DFT results

At the r2SCAN on r2SCAN+rVV10 geometries level, one CO molecule in amorphous SiO2 of ordinary density, built by bond switching (at one cell's bottleneck, in a ring of 7 Si and 7 O atoms, centred 2.18 Å from the nearest atom of the undisturbed glass, closest contact C to O 2.46 Å) (remark: not checked against measurements; the glass is a bond-switching model) shows an E_a for permeation (highest transition state on the easiest route through the glass vs. the free gas) of 1.20 eV and an E_a for diffusion (highest transition state on the easiest route through the glass vs. the most stable site) of 1.31 eV.
At the rev-vdW-DF2 on r2SCAN+rVV10 geometries level, one Ne atom in porous OSG (SiCOH) with CH3/Si = 2/3 (Si₂₇C₁₈O₄₅H₅₄ cell) (at one supercell's bottleneck, with a closest Ne–O contact of 2.94 Å and its centre 2.89 Å from the nearest atom of the empty host) (remark: not checked against measurements; the glass is a bond-switching model; a lower path may be missing) shows an E_a for permeation (highest transition state on the easiest route through the glass vs. the free gas) of -0.06 eV and an E_a for diffusion (highest transition state on the easiest route through the glass vs. the most stable site) of 0.02 eV.